Computed values

| Crystal | Symmetry | System | Method | Remark | Result |
|---|---|---|---|---|---|
| Cu2Mn2PAs | P4mm | - | PET-OMat-S (machine-learned potential) | - | elastic stiffness c44 26.20 GPa; Poisson's ratio from the Hill-averaged bulk and shear moduli 0.322; polycrystalline P-wave velocity 4.564 km s⁻¹; shear sound speed (polycrystalline) 2.337 km s⁻¹; Debye characteristic temperature from elastic data 330.9 K |
| O3-NaCoO2 | - | uniaxially strained by +2% along [1-100] | PBEsol | doubtful | static k value 11.3 |
| MgHfTiO5 | Amm2 | - | PBEsol | - | theoretical band gap 3.09 eV |
| ordered ScGa0.5Al0.5 | Cmmm | - | MACE-MPA-0 (machine-learned potential) | - | bulk modulus 76 GPa |
| Li2CuP | Fm-3m | - | PBE | - | heat of formation -0.31 eV atom⁻¹ |
| V6CoNi6 | R-3m | - | PBE | - | net magnetic moment μ 0.24 μB per atom |
| ordered Hf0.6Zr0.4N | R-3m | biaxially strained by -2.25% in the (0001) plane | PBEsol | - | average DOS within approximately ±0.2 eV of the Fermi level 0.307 states/eV per atom; strain energy Es 18.69 meV atom⁻¹; mean in-plane stress (negative in compression) -11.57 GPa |
| Cd2Hg2Cl3I5 | Pmm2 | biaxially strained by +1% in the (001) plane | HSE06@PBE | - | theoretical direct gap Eg,dir 2.093 eV |